Calculated properties

Pb substituting for Ge or Si at the Si₀.₅Ge₀.₅/Si(001) heterointerface (sheet concentration of 1.69×10¹⁴ atoms/cm²) was studied in r²SCAN (remark: the alloy is an ordered stand-in), where its ΔE_seg (bulk Si → interface) equals -0.05 eV, its energy of segregation to the interface from within Si₀.₅Ge₀.₅ equals -0.01 eV, its relative solute energy in bulk Si₀.₅Ge₀.₅ (solute in bulk Si taken as zero) equals -0.04 eV and its shift in band alignment of Si₀.₅Ge₀.₅ with respect to silicon equals -0.01 eV.